[DFT (PBE)] NaPb [P4/mmm] (remark: without LO-TO splitting): maximum zone-center phonon frequency (no LO-TO splitting) = 154 1/cm
[DFT (PBE)] BiSb3Se4Te2, ultrathin sheet: EA = 4.6 eV